Computed values

Compound & Theory & c$_{33}$ [GPa] & c$_{44}$ [GPa] & c$_{66}$ [GPa] \\
\hline
monticellite (CaMgSiO$_{4}$) & optB86b-vdW & 222 & 61.0 & 49.4 \\